Computed values

HfN in Fm-3m, interstitial Ni diffusion / HSE06 on r²SCAN geometries (remark: not checked against measurements; a hybrid on so coarse a k-mesh is unreliable in a metal) / 3D migration barrier: 0.84 eV
Hf2Si in I4/mcm, interstitial Hf / DFT-PBEsol (remark: the same calculation in r2SCAN missed its lab check on diffusion in compounds; a lower path may exist) / migration barrier in the basal plane: 0.17 eV / sum of defect formation energy and basal-plane migration barrier, stoichiometric crystal at 300 °C: 7.17 eV / c-axis migration barrier: 0.60 eV / E_a of diffusion along [001], formation energy included, stoichiometric material at 300 °C: 7.60 eV